Computed values

Within HSE06, monoclinic lanthanum scandium aluminum oxide La3Sc2AlO9 (P21/c) is found to have a theoretical E_g (direct) of 6.06 eV. rhombohedral strontium silver osmium oxide Sr3AgOsO6 (R-3c) was studied in r2SCAN, where its mean atomic volume equals 14 Å³/atom. Within r2SCAN, monoclinic neodymium iron iridium oxide Nd2FeIrO6 (P21/c) is found to have a mass density of 8.65 g/cc. Within r²SCANh, rhombohedral Pb5P4O15 (R-3m) (remark: the crystal is unstable) is found to have an energy to release solid PbO of -1.38 eV per formula unit of PbO. rhombohedral Hf-Mn-Co-Ni compound HfMn3Co3Ni (R-3m) was studied in r2SCAN, where its theoretical E_gap equals 0.0 eV. tetragonal iron indium silicide FeIn2Si (P42/mnm) was studied in r2SCAN, where its mass density equals 6.73 g/cc, its energy relative to competing phases equals 294 meV/atom, its cohesive energy per atom equals 3.38 eV atom⁻¹ and its N(E_F) equals 0.53 per eV per atom. Within r2SCAN, the (210) facet of tetragonal magnesium cobalt rhodium boride Mg2CoRh5B2 (P4/mbm) is found to have an E_surf of 2.1 J/m². Within r2SCAN, orthorhombic Gd-Ni-Pb compound Gd3Ni2Pb (Cmcm) is found to have an E_f of -0.4 eV atom⁻¹. monoclinic iron telluride FeTe (P2/c) was studied in r2SCAN, where its net spin moment equals 0.0 Bohr magnetons per atom. Cu8W3MoTc4O24 (R-3) was studied in r²SCAN+U, where its net spin moment equals 0.0 Bohr magnetons per atom. The (01-12) facet of trigonal cobalt silicide Co2Si3 (P-3m1) (no spin) was studied in r2SCAN, where its work function equals 5.1 eV. Within r2SCAN, monoclinic bismuth vanadium oxide BiVO4 (P21/m) is found to have a net spin moment of 0.0 Bohr magnetons per atom. Within diffusion Monte Carlo on cohesion (with LDA's fixed nodes), dry ice (CO2) is found to have a DMC atomization energy per atom of 5.71 eV atom⁻¹. monoclinic strontium zirconium niobium nitride SrZr2NbN5 (C2/m) was studied in r2SCAN, where its E_f equals -1.5 eV atom⁻¹. Within r2SCAN, rhombohedral Th-Mo-Os compound Th2MoOs3 (R-3m) is found to have an E_f of -0.2 eV atom⁻¹. monoclinic scandium zirconium nitride Sc4ZrN2 (C2/m) was studied in r2SCAN, where its mass density equals 4.21 g/cc, its energy relative to competing phases equals 34 meV/atom, its cohesive energy per atom equals 5.71 eV atom⁻¹ and its N(E_F) equals 0.48 per eV per atom. Within r²SCAN+rVV10, monoclinic niobium selenide Nb2Se5 (C2/m) is found to have an E_f of -0.8 eV atom⁻¹. Within r2SCAN, monoclinic Sm4AsS3 (C2/m) is found to have an E_f of -2.2 eV atom⁻¹. Within r²SCAN+rVV10, trigonal Cu4Ge2Sb5 (P3) (no spin) is found to have a mean atomic volume of 23 Å³/atom. Within r2SCAN, Ca2MoCu (Pmma) is found to have a mean atomic volume of 28 Å³/atom. Al3NbO6 (Cmcm) was studied in r2SCAN, where its mass density equals 4.52 g/cc, its energy relative to competing phases equals 53 meV/atom and its cohesive energy per atom equals 6.50 eV atom⁻¹. rutile-type ZrO2 (no spin) was studied in r2SCAN, where its E_f equals -3.7 eV atom⁻¹. Measurements on ZrO2 (phase not stated) find a formation enthalpy of -1100.6 kJ/mol, or -3.8023 eV/atom (298 K). trigonal InZnSbTe (P3m1) was studied in r²SCAN+rVV10, where its theoretical E_gap equals 0.0 eV. orthorhombic Sn2AlIr3Ta3Li (Imm2) was studied in HSE06, where its theoretical E_gap equals 1.4 eV. LiV3Mo6N12 (P21/c) was studied in PBEsol, where its bulk modulus B equals 267 GPa. triclinic Cr2MnMgGd4O12 (P-1) was studied in r²SCAN+U, where its bulk modulus B equals 186 GPa. Within r2SCAN, monoclinic iron nickel arsenide FeNi3As8 (P2/m) is found to have a mean atomic volume of 16 Å³/atom. Bi2CrSbS6 (P21/m) was studied in r²SCAN+rVV10, where its mass density equals 5.57 g/cc, its energy relative to competing phases equals 33 meV/atom and its cohesive energy per atom equals 3.56 eV atom⁻¹. monoclinic calcium zinc iron oxide CaZn3Fe8O16 (C2) was studied in r²SCAN+U, where its energy relative to competing phases equals 27 meV/atom. rhombohedral In3As4Br9 (R3m) was studied in r²SCAN+rVV10, where its E_f equals -0.7 eV atom⁻¹. orthorhombic chromium silicide Cr4Si3 (Cmcm) was studied in r2SCAN, where its E_f equals 0.0 eV atom⁻¹. The (213) facet of tetragonal lithium mercury telluride Li2HgTe2 (I-42d) was studied in r²SCAN+rVV10, where its E_surf equals 0.3 J/m².